DFT results

Compound & Symmetry & Theory & Result \\
\hline
Sc4Pt3Cu & R-3m & r2SCAN & Sc 3d PDOS at E_F (states/eV/Sc atom) 0.51; Pt 5d PDOS at E_F (states/eV/Pt atom) 0.24; Cu 3d PDOS at E_F (states/eV/Cu atom) 0.077 \\
YB2C2 & P4/mbm & r2SCAN & Y 4d PDOS at E_F (states/eV/Y atom) 0.53; B 2p PDOS at E_F (states/eV/B atom) 0.098; C 2p PDOS at E_F (states/eV/C atom) 0.065 \\
YRhPt & Imma & r2SCAN & Y 4d PDOS at E_F (states/eV/Y atom) 0.57; Rh 4d PDOS at E_F (states/eV/Rh atom) 0.84; Pt 5d PDOS at E_F (states/eV/Pt atom) 0.47 \\
Ag5AtF4 & C2/m & r2SCAN & Ag 4d PDOS at E_F (states/eV/Ag atom) 0.008; At 6p PDOS at E_F (states/eV/At atom) 0.11; F 2p PDOS at E_F (states/eV/F atom) 0.002 \\
AuTeSe4 & C2/m & r2SCAN+rVV10 & Au 5d PDOS at E_F (states/eV/Au atom) 0.36; Te 5s PDOS at E_F (states/eV/Te atom) 0.026; Te 5p PDOS at E_F (states/eV/Te atom) 0.23; Se 4p PDOS at E_F (states/eV/Se atom) 0.41 \\
Ba6Sr3In & P21/m & r2SCAN & Ba 5d PDOS at E_F (states/eV/Ba atom) 0.66; Sr 4d PDOS at E_F (states/eV/Sr atom) 0.45; In 5s PDOS at E_F (states/eV/In atom) 0.029; In 5p PDOS at E_F (states/eV/In atom) 0.70 \\
Zr2IrPt5 & Pbam & r2SCAN & Zr 4d PDOS at E_F (states/eV/Zr atom) 0.10; Ir 5d PDOS at E_F (states/eV/Ir atom) 0.75; Pt 5d PDOS at E_F (states/eV/Pt atom) 0.40 \\
La5FeZn2 & Pbam & r2SCAN & La 5d PDOS at E_F (states/eV/La atom) 0.80; La 4f PDOS at E_F (states/eV/La atom) 0.096; Fe 3d PDOS at E_F (states/eV/Fe atom) 0.64; Zn 3d PDOS at E_F (states/eV/Zn atom) 0.009 \\
Y5RhZn4 & P4/mmm & r2SCAN & Y 4d PDOS at E_F (states/eV/Y atom) 1.06; Rh 4d PDOS at E_F (states/eV/Rh atom) 0.44; Zn 3d PDOS at E_F (states/eV/Zn atom) 0.020 \\
InGa14Sn & Amm2 & r2SCAN & In 5s PDOS at E_F (states/eV/In atom) 0.12; In 5p PDOS at E_F (states/eV/In atom) 0.26; Ga 4s PDOS at E_F (states/eV/Ga atom) 0.085; Ga 4p PDOS at E_F (states/eV/Ga atom) 0.26; Sn 5s PDOS at E_F (states/eV/Sn atom) 0.076; Sn 5p PDOS at E_F (states/eV/Sn atom) 0.29 \\
K4LiCe3Se8 & R-3m & r2SCAN+rVV10 & Ce 5d PDOS at E_F (states/eV/Ce atom) 0.005; Ce 4f PDOS at E_F (states/eV/Ce atom) 4.88; Se 4p PDOS at E_F (states/eV/Se atom) 0.004 \\
ScPd5Au6 & Immm & r2SCAN & Sc 3d PDOS at E_F (states/eV/Sc atom) 0.53; Pd 4d PDOS at E_F (states/eV/Pd atom) 0.35; Au 5d PDOS at E_F (states/eV/Au atom) 0.11 \\